DFT results

With PBEsol, we obtain for CrMoN2 (P-3m1, trigonal) (ε_biax = +2% in the (0001) plane, all other strains zero) a DOS within ~0.2 eV of EF of 0.693 states/eV per atom, an average Fermi velocity of 4.236 10⁵ m/s, a strain energy Es of 17.32 meV/atom and an average in-plane normal stress (+ tensile, − compressive) of 15.14 GPa.

Calculations on InGaO3 (R-3) (-3% uniaxial strain along [11-20]) with PBE yield a strain energy Es of 6.625 meV/atom and a uniaxial stress (tension positive) of -5.812 GPa.

Calculations on L10 AuAg (P4/mmm) (+0.5% biaxial strain in the (100) plane) with PBE yield a lattice constant c of 4.232 angstrom, a density ρ of 14.12 g/cm3, a mean nearest-neighbor separation of 2.897 angstrom, a minimum distance from Ag to its nearest neighbors of 2.897 angstrom, a longest Ag bond length in the first coordination shell of 2.952 angstrom and a strain perpendicular to the (100) plane of -0.419 %.

Calculations on BeHg3S3Se (R3m, rhombohedral) with PET-OMAD-S (machine-learned potential) yield a formation energy from the elements of -0.30 eV atom⁻¹.